Simulation summary

At the hybrid DFT (HSE06) level, SnGeO4 (I-4m2) shows a density of 5.922 g/cm³, a mean distance to the nearest neighbour of 1.913 Å, a lattice constant a of 3.850 Å, a lattice constant c of 9.658 Å and a mean distance from the Sn site to its 6 nearest neighbours of 2.029 Å.